Simulation summary

When NaYSn (P63/mmc) is calculated with DFT-r2SCAN, the V/N is 26.9 Å^3/atom.
When AgIn3P2Se2 (P-4m2) is calculated with HSE06+D3, the calculated Eg (direct) is 1.06 eV, the calculated Eg (with SOC) is 1.01 eV, the mass density is 5.40 g/cc and the energy relative to competing phases is 11 meV atom⁻¹.
We ran r2SCAN+rVV10 on SnZn₃O₂F₆ (P2/m) and found that its bulk elastic modulus is 135 GPa.
When a (105) slab of ZrTe (zirconium monotelluride) (I4₁md) is calculated with r2SCAN+rVV10, the surface energy is 1.35 J m⁻².
We ran r2SCAN+U on MnGe₂O₆ (P4₂/mnm) and found that its mass density is 5.87 g/cc and its energy relative to competing phases is 0 meV atom⁻¹.
We ran DFT-r2SCAN on TaMo₃N₆ (tantalum molybdenum nitride) (P6₃/mcm) and found that its mass density is 9.07 g/cc, its energy relative to competing phases is 185 meV atom⁻¹, its cohesive energy Ec is 5.93 eV per atom and its DOS at the Fermi level is 0.37 per eV per atom.
We ran DFT-r2SCAN on LaKTeO₅ (Pnma) and found that its mass density is 5.75 g/cc and its cohesive energy Ec is 4.81 eV per atom.
When AgVP2S6 (P2/c) is calculated with r2SCAN+rVV10, the magnetic moment per atom is 0.00 μB per atom.
When MgTi₄N₅ (magnesium titanium nitride) (Immm) is calculated with DFT-r2SCAN, the V/N is 9.5 Å^3/atom.
When YFe₅Ge (yttrium iron germanide) (P4/nmm) is calculated with DFT-r2SCAN, the ΔEf is -0.20 eV per atom.
When the (31-1) surface of Zr4N2H (C2/m) is calculated with DFT-r2SCAN, the workfunction is 3.72 eV.
When La₂TiRuO₆ (lanthanum titanium ruthenium oxide) (P2₁/c) is calculated with DFT-r2SCAN, the mass density is 7.01 g/cc and the cohesive energy Ec is 6.65 eV per atom.